Q: What does r2SCAN give for MnCa₂As₂ in No. 36 (300 K)?
A: The median free path (heat carriers) is 24 nm, the median speed (heat carriers) is 2.3 km/s and the median lifetime (heat carriers) is 8.6 ps.